Within LDA, a (100) slab of yttrium silver silicide YAgSi (Pnma) (14.1 Å film) (remark: doubtful: it includes the strain energy of another functional's geometry) is found to have a specific surface energy of 1.64 J/m2.
Within PET-MAD-S 1.6 (machine-learned potential), the (112̄0) wurtsalt ZrZnN₂ surface (9.8 Å film) is found to have a specific surface energy of 1.60 J/m2.
the (110) intermetallic NbCoCuIn surface (F4̄3m) (4.3 Å film) was studied in r²SCAN+rVV10, where its specific surface energy equals 1.98 J/m2.
Within r2SCAN, the (100) intermetallic Ni₄Cu₃Al surface (I4/mmm) (3.6 Å film) is found to have a specific surface energy of 2.16 J/m2.
The (110) surface of MgPd5Al4 (P4/mmm) (6.4 Å film) was studied in rev-vdW-DF2 (remark: doubtful: it includes the strain energy of another functional's geometry), where its specific surface energy equals 1.38 J/m2.
Within PBEsol, the (112̄0) NaIBr₂ surface (P6₃/mmc) (6.9 Å film) is found to have a specific surface energy of 0.10 J/m2.
A (001) slab of hafnium nickel germanide Hf₃NiGe₂ (Pnma) (10.2 Å film) was studied in HISS (remark: doubtful: it includes the strain energy of another functional's geometry), where its specific surface energy equals 2.04 J/m2.
The (110) surface of Ba2SrMg (P4/mmm) (15.3 Å film) was studied in r²SCAN+SOC, where its specific surface energy equals 0.38 J/m2.